Simulation summary

Q: What does LDA (VWN) give for hexagonal tantalum diselenide in P63/mmc?
A: The density of states within about 0.2 eV of the Fermi level is 0.835 states/eV per atom.

Q: What does r²SCAN give for the Heusler TiRu2Al (110) surface (8.5 Å thick)?
A: The density of states within about 0.2 eV of the Fermi level is 0.616 states/eV per atom.

Task: estimate the LDA result for the (010) surface of Ni2GeSi in Pmn21 (15.7 Å film).
Answer: density of states within about 0.2 eV of the Fermi level 0.425 states/eV per atom

Q: What does WC give for the rock-salt titanium nitride (001) surface (4.2 Å thick)?
A: The density of states within about 0.2 eV of the Fermi level is 0.526 states/eV per atom.

Q: What does GGA-PBEsol give for the fcc copper (111) surface (8.3 Å thick)?
A: The density of states within about 0.2 eV of the Fermi level is 0.333 states/eV per atom.

Task: estimate the optB86b-vdW result for orthorhombic ZrTa2C3 in Immm.
Answer: density of states within about 0.2 eV of the Fermi level 0.297 states/eV per atom

Q: What does GGA-PBEsol give for the C49 titanium disilicide (001) surface (3.6 Å thick) (remark: doubtful)?
A: The density of states within about 0.2 eV of the Fermi level is 0.651 states/eV per atom.

Task: estimate the GGA-PBE result for the monoclinic Ni3Te2 (001) surface in P21/m (15.2 Å thick).
Answer: density of states within about 0.2 eV of the Fermi level 0.841 states/eV per atom

Task: estimate the GGA-PBE result for the rhombohedral NiCu2Al4 (11-20) surface in R3m (4.1 Å thick) (remark: doubtful).
Answer: density of states within about 0.2 eV of the Fermi level 0.721 states/eV per atom

Q: What does GGA-PBEsol give for the orthorhombic NiPdGe2 (100) surface in Pmn21 (5.3 Å thick)?
A: The density of states within about 0.2 eV of the Fermi level is 0.452 states/eV per atom.

Q: What does LDA give for tetragonal tungsten digermanide in I4/mmm?
A: The density of states within about 0.2 eV of the Fermi level is 0.316 states/eV per atom and the mean Fermi velocity is 4.619 10⁵ m/s.

Task: estimate the GGA-PBE result for monoclinic ordered Cs0.5Rb0.5 in P21/m.
Answer: density of states within about 0.2 eV of the Fermi level 1.024 states/eV per atom and mean Fermi velocity 4.664 10⁵ m/s

Task: estimate the GGA-PBEsol result for a (101) film of Al2Cu (about 8 Å thick, with Rh for the outermost Cu).
Answer: density of states within about 0.2 eV of the Fermi level 0.442 states/eV per atom

Task: estimate the GGA-PBE result for the tetragonal HfTaC2 (110) surface in P4/mmm (6.8 Å thick).
Answer: density of states within about 0.2 eV of the Fermi level 0.275 states/eV per atom

Q: What does r²SCAN+D3(BJ) give for the orthorhombic CaBi2 (001) surface in Cmcm (11.3 Å thick)?
A: The density of states within about 0.2 eV of the Fermi level is 0.562 states/eV per atom.

Task: estimate the GGA-PBE result for the (0001) surface of FeCo2 in P-3m1 (6.2 Å film).
Answer: density of states within about 0.2 eV of the Fermi level 1.126 states/eV per atom, spin polarisation near the Fermi level -70.49 % and largest spin moment on one atom 2.519 μB

Task: estimate the GGA-PBEsol result for the L10 CuNi (110) surface (12.2 Å thick) (remark: doubtful).
Answer: density of states within about 0.2 eV of the Fermi level 1.319 states/eV per atom

Task: estimate the r²SCAN result for the (10-10) surface of MoAl5 in P6322 (4.2 Å film).
Answer: density of states within about 0.2 eV of the Fermi level 0.633 states/eV per atom

Q: What does PW91 give for L12 Ni3Fe in Pm-3m?
A: The density of states within about 0.2 eV of the Fermi level is 0.748 states/eV per atom, the spin polarisation near the Fermi level is -58.69 % and the largest spin moment on one atom is 2.835 μB.
Experiment gives it an ordered moment of 2.97 μB (Cu3Au type (L1_2), for Fe, 298 K, neutron diffraction and magnetization).

Q: What does PBE+D3(BJ) give for monoclinic HfTaSe4 in P2/m?
A: The density of states within about 0.2 eV of the Fermi level is 0.346 states/eV per atom.

Q: What does GGA-PBE give for NbAl in P-6m2?
A: The density of states within about 0.2 eV of the Fermi level is 0.673 states/eV per atom and the mean Fermi velocity is 4.791 10⁵ m/s.

Task: estimate the LDA result for the tetragonal sodium iron arsenide (100) surface in P4/nmm (9.7 Å thick) (remark: doubtful).
Answer: density of states within about 0.2 eV of the Fermi level 0.912 states/eV per atom

Task: estimate the GGA-PBEsol result for the orthorhombic TiRuO4 (010) surface in Cmmm (6.6 Å thick).
Answer: density of states within about 0.2 eV of the Fermi level 0.707 states/eV per atom, spin polarisation near the Fermi level -4.36 % and largest spin moment on one atom 0.369 μB

Task: estimate the GGA-PBEsol result for Ti3CN2 in P-3m1.
Answer: density of states within about 0.2 eV of the Fermi level 0.366 states/eV per atom, shear modulus (Hill average) 205.3 GPa, Young's modulus (Hill average) 497.5 GPa, elastic constant C11 553.3 GPa, elastic constant C12 146.0 GPa and elastic constant C13 164.8 GPa